Calculated properties

MS1 predicts that the (001) facet of RhBiSe (P213, No. 198) (slab thickness = 12.6 Å) (remark: doubtful: it includes the strain energy of another functional's geometry) has a surface energy of 0.84 J/m².
DFT-HSE06 gives Sb substituting for Sn in Zr5Sn3C (P63/mcm) (1 in 12) a density of states within about 0.4 eV of the Fermi level of 0.431 states/eV per atom.
Experimentally, undoped SiC (6H, P63mc) has a band gap of 3.03 eV (0 K, indirect). mBEEF predicts that Ir substituting for Si (site 2 of 3) in 6H-SiC (P63mc) (1 in 24) has a computed widest gap near the Fermi level of 0.763 eV and a computed gap between filled and empty levels of 0.000 eV.
r2SCAN+D3(BJ) predicts that a two-dimensional crystal of HfZrTiTe6 (Cm, No. 8) (1L) has a work function of 4.91 eV.